{"compound": "diamond cubic Si", "space_group": "Fd-3m", "method": "RPBE", "remark": "doubtful: it includes the strain energy of another functional's geometry", "energy relative to the lonsdaleite phase [meV atom⁻¹]": -12.29}